## ordered YHf0.5Ti1.5Ir2 [C222]
r²SCAN results
mean Hf–neighbor distance (4 nearest neighbors): 2.614 Å